Relaxed structures from a DFT study of atomic Cl adsorbed on Si-terminated NiSi2(111) precovered with 5.2 CH3 per nm²

They can include metastable forms and reference structures, such as a clean host or a free molecule. Learned potentials proposed many of the starting structures, and made any amorphous part.

A slab (C6ClH18Ni36Si72), relaxed in rev-vdW-DF2 with the first 54 atoms held:
133
Lattice="11.5344 0 0 -5.7672 9.9891 0 0 0 27.5" pbc="T T F"
Si 0 2.22 6
Si 3.845 2.22 6
Si 7.69 2.22 6
Si -1.922 5.55 6
Si 1.922 5.55 6
Si 5.767 5.55 6
Si -3.845 8.879 6
Si 0 8.879 6
Si 3.845 8.879 6
Ni 1.922 1.11 6.785
Ni 5.767 1.11 6.785
Ni 9.612 1.11 6.785
Ni 0 4.44 6.785
Ni 3.845 4.44 6.785
Ni 7.69 4.44 6.785
Ni -1.922 7.769 6.785
Ni 1.922 7.769 6.785
Ni 5.767 7.769 6.785
Si 0 0 7.57
Si 3.845 0 7.57
Si 7.69 0 7.57
Si -1.922 3.33 7.57
Si 1.922 3.33 7.57
Si 5.767 3.33 7.57
Si -3.845 6.659 7.57
Si 0 6.659 7.57
Si 3.845 6.659 7.57
Si 1.922 1.11 9.139
Si 5.767 1.11 9.139
Si 9.612 1.11 9.139
Si 0 4.44 9.139
Si 3.845 4.44 9.139
Si 7.69 4.44 9.139
Si -1.922 7.769 9.139
Si 1.922 7.769 9.139
Si 5.767 7.769 9.139
Ni 0 0 9.924
Ni 3.845 0 9.924
Ni 7.69 0 9.924
Ni -1.922 3.33 9.924
Ni 1.922 3.33 9.924
Ni 5.767 3.33 9.924
Ni -3.845 6.659 9.924
Ni 0 6.659 9.924
Ni 3.845 6.659 9.924
Si 0 2.22 10.709
Si 3.845 2.22 10.709
Si 7.69 2.22 10.709
Si -1.922 5.55 10.709
Si 1.922 5.55 10.709
Si 5.767 5.55 10.709
Si -3.845 8.879 10.709
Si 0 8.879 10.709
Si 3.845 8.879 10.709
Si -1.893 3.312 12.287
Si 1.952 3.308 12.292
Si 5.797 3.31 12.293
Si -3.813 6.643 12.293
Si 0.027 6.641 12.292
Si 3.875 6.642 12.304
Si -5.734 9.974 12.292
Si -1.891 9.971 12.286
Si 1.951 9.974 12.292
Ni 0.033 2.2 13.039
Ni 3.877 2.196 13.036
Ni 7.719 2.202 13.04
Ni -1.892 5.532 13.04
Ni 1.948 5.527 13.039
Ni 5.803 5.528 13.04
Ni -3.808 8.863 13.036
Ni 0.031 8.861 13.035
Ni 3.877 8.867 13.039
Si 1.952 1.092 13.828
Si 5.805 1.092 13.826
Si 9.645 1.093 13.823
Si 0.031 4.419 13.823
Si 3.877 4.412 13.804
Si 7.723 4.42 13.825
Si -1.888 7.745 13.826
Si 1.951 7.753 13.805
Si 5.807 7.754 13.804
Si 0.065 2.182 15.485
Si 3.901 2.192 15.487
Si 7.737 2.182 15.486
Si -1.867 5.526 15.486
Si 1.963 5.507 15.515
Si 5.84 5.507 15.517
Si -3.794 8.844 15.487
Si 0.06 8.844 15.486
Si 3.901 8.864 15.515
Ni 3.901 4.414 16.048
Ni 1.985 7.733 16.048
Ni 5.817 7.732 16.048
Ni 1.988 1.072 16.081
Ni 5.815 1.072 16.082
Ni 9.669 1.088 16.082
Ni 0.047 4.401 16.081
Ni 7.755 4.401 16.083
Ni -1.867 7.745 16.082
Si -1.87 3.299 16.911
Si 1.984 3.296 16.942
Si 5.816 3.294 16.94
Si -3.791 6.633 16.94
Si 0.057 6.634 16.941
Si 3.9 6.627 16.908
Si -5.707 9.952 16.942
Si -1.868 9.957 16.921
Si 1.973 9.951 16.941
C 1.97 3.297 18.84
C 5.819 3.293 18.839
C -3.788 6.627 18.839
C 0.048 6.631 18.839
C -5.714 9.962 18.84
C 1.971 9.961 18.839
Cl 3.898 6.63 19.061
H -0.206 0.977 19.207
H 7.99 0.977 19.207
H 2.709 2.573 19.216
H 5.08 2.567 19.209
H 0.973 3.012 19.206
H 6.815 3.009 19.209
H 2.223 4.296 19.223
H 5.562 4.291 19.222
H -3.038 5.912 19.207
H -0.691 5.904 19.207
H 6.757 6.341 19.221
H 1.042 6.362 19.226
H -3.537 7.631 19.211
H -0.221 7.632 19.209
H 2.706 9.241 19.225
H 5.086 9.238 19.224
H -4.716 9.691 19.215
H 0.972 9.685 19.209

A slab (C6ClH18Ni36Si72), relaxed in rev-vdW-DF2 with the first 54 atoms held:
133
Lattice="11.5344 0 0 -5.7672 9.9891 0 0 0 27.5" pbc="T T F"
Si 0 2.22 6
Si 3.845 2.22 6
Si 7.69 2.22 6
Si -1.922 5.55 6
Si 1.922 5.55 6
Si 5.767 5.55 6
Si -3.845 8.879 6
Si 0 8.879 6
Si 3.845 8.879 6
Ni 1.922 1.11 6.785
Ni 5.767 1.11 6.785
Ni 9.612 1.11 6.785
Ni 0 4.44 6.785
Ni 3.845 4.44 6.785
Ni 7.69 4.44 6.785
Ni -1.922 7.769 6.785
Ni 1.922 7.769 6.785
Ni 5.767 7.769 6.785
Si 0 0 7.57
Si 3.845 0 7.57
Si 7.69 0 7.57
Si -1.922 3.33 7.57
Si 1.922 3.33 7.57
Si 5.767 3.33 7.57
Si -3.845 6.659 7.57
Si 0 6.659 7.57
Si 3.845 6.659 7.57
Si 1.922 1.11 9.139
Si 5.767 1.11 9.139
Si 9.612 1.11 9.139
Si 0 4.44 9.139
Si 3.845 4.44 9.139
Si 7.69 4.44 9.139
Si -1.922 7.769 9.139
Si 1.922 7.769 9.139
Si 5.767 7.769 9.139
Ni 0 0 9.924
Ni 3.845 0 9.924
Ni 7.69 0 9.924
Ni -1.922 3.33 9.924
Ni 1.922 3.33 9.924
Ni 5.767 3.33 9.924
Ni -3.845 6.659 9.924
Ni 0 6.659 9.924
Ni 3.845 6.659 9.924
Si 0 2.22 10.709
Si 3.845 2.22 10.709
Si 7.69 2.22 10.709
Si -1.922 5.55 10.709
Si 1.922 5.55 10.709
Si 5.767 5.55 10.709
Si -3.845 8.879 10.709
Si 0 8.879 10.709
Si 3.845 8.879 10.709
Si -1.891 3.312 12.293
Si 1.954 3.312 12.279
Si 5.797 3.308 12.293
Si -3.815 6.641 12.301
Si 0.031 6.64 12.278
Si 3.871 6.641 12.291
Si -5.738 9.974 12.301
Si -1.893 9.969 12.29
Si 1.95 9.97 12.298
Ni 0.038 2.212 13.04
Ni 3.877 2.2 13.028
Ni 7.719 2.201 13.05
Ni -1.881 5.53 13.03
Ni 1.952 5.526 13.028
Ni 5.789 5.522 13.038
Ni -3.81 8.865 13.047
Ni 0.03 8.853 13.033
Ni 3.87 8.857 13.053
Si 1.958 1.094 13.822
Si 5.792 1.083 13.8
Si 9.653 1.097 13.799
Si 0.036 4.425 13.843
Si 3.871 4.417 13.82
Si 7.729 4.428 13.805
Si -1.888 7.745 13.835
Si 1.95 7.739 13.824
Si 5.801 7.746 13.802
Si 1.982 5.517 15.439
Si 0.054 2.192 15.486
Si 3.908 2.18 15.474
Si 7.74 2.194 15.541
Si -1.851 5.501 15.464
Si 5.808 5.51 15.511
Si 0.048 8.844 15.478
Si 3.897 8.846 15.537
Si -3.78 8.859 15.52
Ni 5.82 1.069 16.042
Ni 9.668 1.086 16.043
Ni 7.745 4.421 16.05
Ni 5.831 7.734 16.046
Ni 1.982 1.091 16.078
Ni 0.073 4.413 16.119
Ni 3.889 4.396 16.076
Ni -1.864 7.716 16.096
Ni 1.966 7.724 16.081
Si -1.87 3.305 16.937
Si 1.99 3.299 16.908
Si 5.825 3.289 16.939
Si -3.791 6.619 16.924
Si 0.06 6.635 16.913
Si 3.904 6.621 16.934
Si -5.714 9.962 16.931
Si -1.864 9.955 16.946
Si 1.975 9.957 16.927
C 5.802 3.288 18.842
C -1.824 3.39 18.831
C 3.917 6.562 18.83
C -1.917 9.94 18.842
C 1.977 9.917 18.828
C -5.703 9.982 18.833
H -1.778 4.446 19.137
Cl -3.826 6.639 19.069
H 0.503 0.937 19.188
H 7.962 0.919 19.249
H 3.909 0.976 19.237
H 6.382 2.439 19.23
H -0.929 2.871 19.207
H 4.765 3.199 19.198
H 6.238 4.221 19.228
H 4.756 5.944 19.179
H 2.97 6.126 19.183
H -5.108 9.141 19.218
H 2.736 9.209 19.188
H -1.084 9.343 19.242
H -2.854 9.477 19.18
H 0.998 9.578 19.195
H 4.808 9.9 19.225
H 8.813 2.937 19.276
H 4.037 7.568 19.257

A slab (C6ClH18Ni36Si72), relaxed in rev-vdW-DF2 with the first 54 atoms held:
133
Lattice="11.5344 0 0 -5.7672 9.9891 0 0 0 27.5" pbc="T T F"
Si 0 2.22 6
Si 3.845 2.22 6
Si 7.69 2.22 6
Si -1.922 5.55 6
Si 1.922 5.55 6
Si 5.767 5.55 6
Si -3.845 8.879 6
Si 0 8.879 6
Si 3.845 8.879 6
Ni 1.922 1.11 6.785
Ni 5.767 1.11 6.785
Ni 9.612 1.11 6.785
Ni 0 4.44 6.785
Ni 3.845 4.44 6.785
Ni 7.69 4.44 6.785
Ni -1.922 7.769 6.785
Ni 1.922 7.769 6.785
Ni 5.767 7.769 6.785
Si 0 0 7.57
Si 3.845 0 7.57
Si 7.69 0 7.57
Si -1.922 3.33 7.57
Si 1.922 3.33 7.57
Si 5.767 3.33 7.57
Si -3.845 6.659 7.57
Si 0 6.659 7.57
Si 3.845 6.659 7.57
Si 1.922 1.11 9.139
Si 5.767 1.11 9.139
Si 9.612 1.11 9.139
Si 0 4.44 9.139
Si 3.845 4.44 9.139
Si 7.69 4.44 9.139
Si -1.922 7.769 9.139
Si 1.922 7.769 9.139
Si 5.767 7.769 9.139
Ni 0 0 9.924
Ni 3.845 0 9.924
Ni 7.69 0 9.924
Ni -1.922 3.33 9.924
Ni 1.922 3.33 9.924
Ni 5.767 3.33 9.924
Ni -3.845 6.659 9.924
Ni 0 6.659 9.924
Ni 3.845 6.659 9.924
Si 0 2.22 10.709
Si 3.845 2.22 10.709
Si 7.69 2.22 10.709
Si -1.922 5.55 10.709
Si 1.922 5.55 10.709
Si 5.767 5.55 10.709
Si -3.845 8.879 10.709
Si 0 8.879 10.709
Si 3.845 8.879 10.709
Si -1.891 3.309 12.292
Si 1.951 3.311 12.297
Si 5.796 3.313 12.287
Si -3.815 6.641 12.291
Si 0.029 6.64 12.303
Si 3.875 6.64 12.291
Si -5.735 9.971 12.282
Si -1.894 9.976 12.29
Si 1.953 9.972 12.29
Ni 0.029 2.191 13.038
Ni 3.876 2.202 13.043
Ni 7.723 2.2 13.029
Ni 5.799 5.535 13.038
Ni -3.815 8.861 13.031
Ni 0.028 8.865 13.038
Ni 3.885 8.862 13.022
Ni -1.895 5.527 13.051
Ni 1.956 5.532 13.054
Si 1.96 1.091 13.829
Si 5.803 1.093 13.832
Si 9.639 1.088 13.835
Si 0.032 4.408 13.804
Si 3.881 4.421 13.828
Si 7.718 4.414 13.821
Si 5.799 7.748 13.821
Si -1.896 7.755 13.796
Si 1.964 7.761 13.8
Si 0.052 2.18 15.489
Si 3.898 2.186 15.49
Si 7.755 2.189 15.465
Si -1.866 5.508 15.535
Si 1.984 5.52 15.54
Si 5.825 5.523 15.48
Si -3.792 8.849 15.478
Si 0.04 8.849 15.515
Si 3.907 8.836 15.459
Ni 0.06 4.397 16.047
Ni -1.878 7.734 16.038
Ni 1.975 7.755 16.042
Ni 1.973 1.071 16.085
Ni 5.834 1.084 16.092
Ni 9.667 1.057 16.093
Ni 3.913 4.408 16.086
Ni 7.74 4.397 16.078
Ni 5.821 7.745 16.077
Si -1.865 3.285 16.943
Si 1.98 3.291 16.938
Si 5.825 3.299 16.917
Si -3.797 6.629 16.926
Si 0.054 6.63 16.928
Si 3.895 6.643 16.939
Si -5.714 9.951 16.925
Si -1.868 9.951 16.942
Si 1.983 9.955 16.938
C 2.039 3.261 18.837
C 9.648 3.253 18.84
C 7.66 6.598 18.824
C 0.049 6.665 18.833
C 3.86 6.694 18.836
C -1.838 9.941 18.84
H 6.794 5.998 19.137
Cl 1.949 9.974 19.077
H 4.134 0.968 19.209
H -1.094 2.582 19.204
H 1.196 2.678 19.237
H 2.98 2.793 19.16
H 8.679 2.865 19.186
H 0.531 5.764 19.237
H 2.874 6.384 19.209
H -0.981 6.707 19.213
H -3.987 7.619 19.217
H 0.592 7.552 19.189
H 4.053 7.722 19.178
H -1.038 9.283 19.208
H -2.808 9.604 19.234
H -1.725 4.258 19.255
H 2.006 4.278 19.251
H 4.622 6.019 19.251
H -2.972 6.141 19.253
